Simulation summary

MgRhSi2 in Cmcm, (010) surface, 13.4 Å film by LDA (remark: doubtful: it includes the strain energy of another functional's geometry) → surface formation energy 1.42 J m⁻²
Y5Ir2Ga in Fmmm, Hg substituting for Ga, 1 in 4 by r2SCAN → substitution energy -0.08 eV
Pt6Ni2Al in C2/m, #12 by PET-OMat-S (machine-learned potential) → bulk modulus B_0 216 GPa
V3WAl2C2 in P3m1, Mn substituting for V (site 3 of 3), 1 in 12 by PBEsol (remark: doubtful) → cell spin magnetic moment 0.756 Bohr magnetons